First-principles data

When the etch step (*Ge)2(*GeCl)SiCl + Cl(g) → (*Ge)2SiCl2 + *GeCl• (Cl• breaking the Si-Ge dimer bond, from the Si side) on Si₀.₅Ge₀.₅(100)-(2×1) with one Cl per dimer atom (1.22 nm² cell, Si site starting with one 2.04 Å bond to Cl and 2.38, 2.39 and 2.46 Å bonds to Ge) is calculated with RPBE//r2SCAN+rVV10 (remark: r2SCAN+rVV10 missed its lab check on barriers; its electronic state is in doubt; one random arrangement of the alloy; semilocal DFT tends to lower or remove radicals' barriers), the activation barrier (from the start of the path) is 0.10 eV and the reverse barrier is 0.12 eV. We ran RPBE//r2SCAN+rVV10 on the reaction Si-H* + Ge(OEt)4 → Si-Ge(OEt)3* + EtOH (ligand exchange on a hydrogen-ended surface) on Si(100)-(2×1) with a monolayer of hydrogen (one H on every dimerized Si) (calculated in a cell of 1.18 square nanometers) (remark: not checked against measurements; crowded by its periodic images) and found that its activation barrier (from the adsorbed state) is 1.59 eV, its transition-state energy (relative to the separated reactants) is 2.05 eV, its reverse barrier (from the adsorbed products) is 1.56 eV and its overall barrier (largest rise from any state to a later one, desorption included) is 2.05 eV. When the etch step *Ti + *I → TiI(g) (the Ti is an adatom, and takes I from the terrace) on Ti(0001) with 0.8 I per nm² on its terrace (1.19 nm² cell) is calculated with rev-vdW-DF2//r2SCAN+rVV10 (remark: not checked against measurements; its electronic state is in doubt; r2SCAN+rVV10's magnetism here may be an artefact), the activation barrier is 0.02 eV and the reverse barrier (from the adsorbed products) is 0.12 eV. We ran rev-vdW-DF2//r2SCAN+rVV10 on the etch step (*N)SnF3 + HF(g) + H2O(g) → *NH + H2O(g) + SnF4(g) (HF breaking the last Sn-N back bond, with H2O as the proton's relay; once the site has reacted with 2 HF; Sn in place of the reacting Si atom; the site also has a dative bond to *NH; the site also has a dative bond to *NH2) on β-Si₃N₄(0001) with NH₂ and NH coverages of 6.0 and 6.0 nm⁻² (computational cell spanning 1.50 nm² in the surface plane) (remark: r2SCAN+rVV10 missed its lab check on barriers; a higher saddle may lie on the way; a proton is already shared or passed in the adsorbed state; the saddle covers only part of the step) and found that its activation barrier (from the adsorbed state) is 1.54 eV.